Within DFT (PBEsol), Cu2GaN2I in I-4m2 is found to have a formation energy from the elements of 0.24 eV per atom.
SnHfS₄ in P2/m was studied in PBE+D3(BJ), where its density equals 5.303 g/cm³, its mean nearest-neighbor separation equals 2.547 Å, its lattice parameter a equals 5.781 Å, its b lattice parameter equals 3.623 Å, its lattice parameter c equals 6.363 Å and its conventional-cell β equals 91.58 deg.
Within DFT (PBEsol), Au₃Zn₃Si₂ in Pmmm (at 8 GPa) (remark: doubtful: the k-mesh, or the interpolation on it, may be too coarse) is found to have a DOS near EF (about ±0.2 eV) of 0.335 states/eV per atom.
Within GFN1-xTB (tight binding), ordered Si₀.₅Ge₀.₅ in Cm (applied [001]–[010] shear of +0.75%) is found to have an elastic strain energy of 0.118 meV per atom and a shearing stress of 0.219 GPa.
GaYSb₂ in C222₁ was studied in DFT (PBEsol) (remark: doubtful), where its DOS near EF (about ±0.2 eV) equals 0.211 states/eV per atom.
Within WC, ScCu2InO4 in C2/m (remark: doubtful) is found to have a hole effective mass (harmonic mean over directions) of 3.277 mₑ.
GdNaSi₂O₆ in P1̄ was studied in PBE+U, where its highest spin moment of any atom equals 6.840 μ_B.
Within DFT (PBE), Ga4PAs3 in Amm2 is found to have a lattice parameter a of 4.023 Å, a b lattice parameter of 8.043 Å, a lattice parameter c of 11.36 Å, a density of 4.830 g/cm³ and a mean nearest-neighbor separation of 2.439 Å.
Cu₆WTa in P4/mmm was studied in r2SCAN meta-GGA, where its density equals 11.64 g/cm³, its mean nearest-neighbor separation equals 2.580 Å, its lattice parameter a equals 4.516 Å, its lattice parameter c equals 5.222 Å and its ⟨d⟩ from the Cu site to its 12 NNs equals 2.706 Å.
Within PET-OMAD-S (machine-learned potential), Al₂ScIn₃N₆ in Cm is found to have a volume of 13.5 Å³ per atom.
Within r2SCAN meta-GGA, ordered In₀.₂₅Ga₀.₇₅Te₀.₂₅Se₀.₇₅ in P3m1 (remark: doubtful: it includes the strain energy of another functional's geometry) is found to have a formation energy from the elements of -0.57 eV per atom.
Within DFT (PBEsol), InAlO3 in C2/m is found to have a me* of 0.25 mₑ.